First-principles data

r²SCAN predicts that BiNbO4 in P-1 has a density of 7.37 g/cm³, an energy above competing phases of 8 meV/atom and a cohesive energy of 5.64 eV/atom. In the lab, BiNbO4 (phase not stated) shows a density of 7.297 g/cm³ (from XRD lattice parameters).
PBEsol predicts that RhTe (rhodium telluride) in Pm3̄m has a density of 10.60 g/cm³ and a states at Fermi level of 0.81 per eV per atom.
r²SCAN+rVV10 predicts that KNaSbF₇ in P3 has a density of 2.99 g/cm³, an energy above competing phases of 138 meV/atom and a cohesive energy of 3.82 eV/atom.
r²SCAN predicts that Sr₃Hg₂ intermetallic in P4/mbm has a density of 6.06 g/cm³, an energy above competing phases of 5 meV/atom, a cohesive energy of 1.74 eV/atom and a states at Fermi level of 0.79 per eV per atom.
r²SCAN gives LiCdVO₄ (lithium cadmium vanadium oxide) in Pc a density of 3.90 g/cm³, an energy above competing phases of 74 meV/atom and a cohesive energy of 4.84 eV/atom.
r²SCAN gives beta-MoB in Cmcm a density of 8.61 g/cm³, an energy above competing phases of 12 meV/atom, a cohesive energy of 6.42 eV/atom and a states at Fermi level of 0.43 per eV per atom. Experimentally, MoB (Cmcm) has a density of 8.5 g/cm³ (β, orthorhombic).
r²SCAN+rVV10 predicts that antifluorite K₂SnCl₆ has a density of 2.82 g/cm³, an energy above competing phases of 6 meV/atom and a cohesive energy of 3.25 eV/atom. In experiments on K2SnCl6 (Fm-3m), the density is 2.7 g/cm³ (specific gravity).
r²SCAN gives CuSi₂P₂ in P1 a density of 3.40 g/cm³, a cohesive energy of 4.16 eV/atom and a states at Fermi level of 0.072 per eV per atom.
r²SCAN+rVV10 predicts that Rb₂CuAuCl₆ (rubidium copper gold chloride) in I4/mmm has a density of 4.18 g/cm³, an energy above competing phases of -3 meV/atom and a cohesive energy of 3.11 eV/atom.
PBEsol gives LiPdH2 in P4/mmm a density of 6.26 g/cm³ and a states at Fermi level of 0.19 per eV per atom.
r²SCAN predicts that Zr₄BN₃ in Pm3̄m has a density of 6.87 g/cm³, a cohesive energy of 7.08 eV/atom and a states at Fermi level of 0.297 per eV per atom.
r²SCAN+rVV10 gives Sc₂GeTe in P6̄m2 a density of 5.09 g/cm³, an energy above competing phases of 100 meV/atom, a cohesive energy of 4.87 eV/atom and a states at Fermi level of 0.19 per eV per atom.
r²SCAN predicts that BaGe3 in P63/mmc has a density of 5.66 g/cm³, an energy above competing phases of 83 meV/atom, a cohesive energy of 3.81 eV/atom and a states at Fermi level of 0.34 per eV per atom.
r²SCAN+rVV10 predicts that BaBe2P2 in I4/mmm has a density of 4.03 g/cm³ and a cohesive energy of 4.30 eV/atom.
r²SCAN gives SrSn(CO3)2 in R3m a density of 4.29 g/cm³, an energy above competing phases of 126 meV/atom and a cohesive energy of 5.60 eV/atom.
r²SCAN predicts that KAg₂As (potassium silver arsenide) in Pmmn has a density of 5.35 g/cm³, an energy above competing phases of 139 meV/atom and a states at Fermi level of 0.04 per eV per atom.